Calculated properties

1. monoclinic MgCdTe2 (space group Pm, no. 6): hybrid DFT (HSE06) computed energy band gap 2.11 eV
2. cubic Sm3Sb5O12 (space group I-43m, no. 217): DFT (r2SCAN) electron density-of-states effective mass 11 m_0, 300 K effective density of conduction-band states NC 9e+20 cm^-3, ΔE to next CB 0.00 eV, effective mass of holes 6.0 m_0, hole density-of-states effective mass 11 m_0, NV (300 K) 9.3e+20 cm^-3